1. ferroelectric orthorhombic HfO$_{2}$, pair made of tantalum incorporated on the hafnium sublattice and magnesium incorporated on the hafnium sublattice, charge -2, spin 1/2, about C1 symmetry, nucleus: O with 2 Hf at 2.04 to 2.11 Å and 1 Ta at 2.13 Å, 2.13 Å from the atom with the most spin: r²SCAN on HSE06 geometries (remark: the electron may be partly the host's own) eQV_zz/h at the ¹⁷O nucleus 2.20 MHz, Voronoi spin population of the atom 0.042 electrons
2. clean Ta(110), C atom (in C4O4W; bonded to O and W) of the adsorbed product of the step W(CO)5* → W(CO)4* + CO* (earlier: W(CO)6 dissociates at its bond to CO), coverage 0.81 × 10¹⁴ cm⁻²: RPBE ΔSCF on r²SCAN+rVV10 geometries (remark: its lab check passed, but had no case like this; the product may have lower forms) BE(C 1s) relative to the Fermi edge with single-line experimental calibration 285.27 eV